Computed values

When the Ba3Ga3N5(100) surface [C2/c, #15] is calculated with r2SCAN, the ionization potential is 2.04 eV.

When Mn2PdS4 [Fd-3m, #227] is calculated with r2SCAN, the net moment is 0.87 μB per atom.

When KTlGeS3 [C2/m, #12] is calculated with G₀W₀@r2SCAN (with r2SCAN's spin-orbit coupling added), the calculated least direct gap by G0W0 with spin-orbit coupling is 3.45 eV and the calculated excess of the least direct gap over the band gap by G0W0 with spin-orbit coupling is 0.38 eV.

We ran r2SCAN on Y4AlN3 [P6_3/mmc, #194] and found that its energy of formation is -1.51 eV per atom.

We ran r2SCAN on Nb4AlC3 MAX phase and found that its density is 6.95 g/cm³, its energy above competing phases is 12 meV/atom, its cohesive energy is 7.17 eV/atom and its states at Fermi level is 0.28 per eV per atom. Measurements on it find a density of 7.06 g/cm³ (theoretical density from lattice parameters).

We ran r2SCAN on Y4Si3Se [I4/mmm, #139] and found that its shear modulus is 30 GPa and its Young's modulus is 80 GPa.

When ScNbPd2Sn2 [R3m, #160] (temperature: 300, mass of: Pd, mass: 58.7) is calculated with Boltzmann equation in r2SCAN, with Pd's mass set to 58.7, the share of the lattice thermal conductivity that is tunnelling between modes at 300 K by the Boltzmann equation in r2SCAN, with one element's mass changed is 0.61 %, the share of the heat-carrying phonons' scattering that is by four-phonon collisions at 300 K by the Boltzmann equation in r2SCAN, with one element's mass changed is 3.2 %, the free path beyond which half of the heat is carried at 300 K by the Boltzmann equation in r2SCAN, with one element's mass changed is 100.9 nm, the lattice thermal conductivity along a at 300 K by the Boltzmann equation in r2SCAN, with one element's mass changed is 13.23 W/(m K), the lattice thermal conductivity along b at 300 K by the Boltzmann equation in r2SCAN, with one element's mass changed is 13.23 W/(m K) and the lattice thermal conductivity along c at 300 K by the Boltzmann equation in r2SCAN, with one element's mass changed is 11.22 W/(m K).

We ran HSE06 on LaTaO4 [Cmc21] and found that its calculated band gap is 4.94 eV.

When ordered Ga0.75Al0.25N [Pm, #6] is calculated with Meep, on r2SCAN with the gap of HSE06, the wire-grid extinction ratio at 193 nm is 10.8 dB and the wire-grid transmittance at 193 nm is 37 %.

We ran r2SCAN on the (102) surface of MnRhGe4 [I4/mcm] and found that its work function is 4.40 eV.

When defect chalcopyrite zinc aluminum selenide (bands: hse06, direction: fastest, kelvin: 300, field: 100, length: 50, height: 0.4) is calculated with ensemble Monte Carlo (on r2SCAN's valleys corrected by HSE06, with an input set by hand) (remark: with an input chosen by hand), the mean velocity of electrons over their first 50 nm at 100 kV/cm is 2.05 10⁷ cm/s and the electron mobility along the field by Monte Carlo is 490 cm²/(V s).

When NiVO3 [P-1] is calculated with r2SCAN+U, with HSE06's ε∞, the highest vibration at Γ, with the longitudinal shift is 835 cm⁻¹ and the largest principal refractive index is 2.53.

We ran r2SCAN on Y2MgTe4 [Fd-3m, #227] and found that its lattice thermal conductivity along a at 300 K by the Boltzmann equation in r2SCAN is 3.85 W/(m K), its lattice thermal conductivity along b at 300 K by the Boltzmann equation in r2SCAN is 3.85 W/(m K), its lattice thermal conductivity along c at 300 K by the Boltzmann equation in r2SCAN is 3.85 W/(m K), its free path beyond which half of the heat is carried at 300 K by the Boltzmann equation in r2SCAN is 130.1 nm, its mean lattice thermal conductivity with one isotope of each element at 300 K by the Boltzmann equation in r2SCAN is 3.91 W/(m K) and its share of the heat-carrying phonons' scattering that is by four-phonon collisions at 300 K by the Boltzmann equation in r2SCAN is 11.9 %.

We ran HSE06 on Sc2ZrO5 [Cmc2_1, #36] and found that its calculated least direct gap is 6.27 eV.

When MgSn(BO3)2 [R-3, #148] is calculated with r2SCANh, the energy of formation is -2.53 eV per atom.

When VOs [Pm-3m] is calculated with time-dependent r2SCAN, the main peak of electron energy loss by TDDFT is 27.4 eV.